r2SCAN meta-GGA gives an O atom (bonded to 4 In; 3.50 Å from the defect) at an O vacancy (charge +2; the missing O was bonded to 1 In and 2 Zn; nearest metals In at 2.2 Å, Zn at 2.4 Å, Zn at 2.5 Å, Ga at 2.7 Å and Ga at 2.8 Å) in amorphous form of InGaZnO4 (remark: such values missed their lab check; a learned potential made the glass) a C_Q(¹⁷O) of 3.89 MHz and an EFG asymmetry parameter η of 0.48.